DFT results

Q: What does HSE06+D3(BJ)-ATM give for the (111) facet of cuprite-type disilver oxide (Pn-3m) (10.7 Å film)?
A: The ionization potential is 5.42 eV.

Q: What does r2SCAN+D3(BJ) give for a sheet of SnSSe (P21/m) (1 layer)?
A: The ionization potential is 6.47 eV.

Q: What does SCAN give for a 2D sheet of Ga$_2$In$_4$SeS$_5$ (remark: doubtful)?
A: The ionization potential is 6.36 eV.

Task: estimate the PBE+rVV10L result for the (11-20) facet of trigonal ordered PbS$_{0.5}$Se$_{0.5}$ (P3m1) (10.1 Å film).
Answer: ionization potential 4.40 eV

Q: What does HSE06@PBE give for a (110)-cut slab of boron monophosphide (about 10 Å thick, with As for the outermost P)?
A: The ionization potential is 5.59 eV.

Task: estimate the optB88-vdW result for a 2D sheet of monoclinic MoWS$_2$Te$_2$ (Pm) (1 layer) (remark: doubtful).
Answer: ionization potential 5.13 eV

Q: What does PBE+D3 give for the (100) surface of In2AlSb3 (I-4m2) (6.8 Å film)?
A: The ionization potential is 4.62 eV.

Task: estimate the PBE result for the (110) facet of zincblende mercury(II) selenide (F-43m) (19.9 Å film).
Answer: ionization potential 5.28 eV
When HgSe (F-43m) is measured, the ionisation energy is 5.8 eV (photoelectric threshold).

Task: estimate the TPSS result for a 2D sheet of tetragonal ordered Sn$_{0.75}$Ge$_{0.25}$O (I4mm) (1 layer).
Answer: ionization potential 5.47 eV

Q: What does r²SCAN give for the (110) facet of cubic aluminum monophosphide (11.6 Å film)?
A: The ionization potential is 6.02 eV.

Q: What does LDA give for the (110) facet of tetragonal Pb$_3$S$_2$Se (I4/mmm) (9.0 Å film)?
A: The ionization potential is 4.68 eV.

Q: What does PBE give for the (110) facet of tetragonal VHfO$_4$ (I4$_1$md) (4.7 Å film)?
A: The ionization potential is 4.81 eV.